Simulation summary

compound & symmetry & functional & remark & result \\
\hline
V$_{2}$Pd & Fmmm, No. 69 & r²SCAN & - & lattice parameter a 3.281 Å; unit-cell parameter b 4.125 Å; c lattice constant 12.22 Å; density 8.364 g/cm3; ⟨d$_{NN}$⟩ 2.573 Å \\
Pd4Ag2ZnHg & P4/mmm & HSE & - & density of states N(E) averaged over approximately E$_{F}$ ± 0.2 eV 0.220 states/eV per atom \\
copper cadmium tin selenide (Cu$_{2}$CdSnSe$_{4}$) & Pmm2, No. 25 & vdW-DF-C09 & doubtful: it includes the strain energy of another functional's geometry & relative energy vs. I$\bar{4}$2m ordering 27.82 meV/atom \\
Ta8Pt & I4/mmm & PET-MAD-S 1.6 (machine-learned potential) & - & minimum optical phonon frequency ω$_{min}$ at the Γ point (imaginary modes negative) 67.21 cm-1 \\